1. monoclinic SnNaF₂Br in P2₁/m, #11: HSE06 theoretical E_g 4.10 eV
2. tetragonal Ru₄GeSi₃ in P4/mmm, #123: HSE06 electronic density of states near the Fermi level (within about 0.2 eV) 0.106 states/eV per atom